First-principles data

DFT (PBEsol) gives B20 CoGe (P213) (at 4 GPa) (remark: without LO-TO splitting) a top optical phonon of 308 cm⁻¹.